Computed values

GGA-PBEsol gives Ga2AlB3N2Sb4 (space group Cm) (on the lattice of Ga2AlB3N2As4) a lowest ω_opt(Γ) (< 0 if imaginary) of -45.80 cm-1.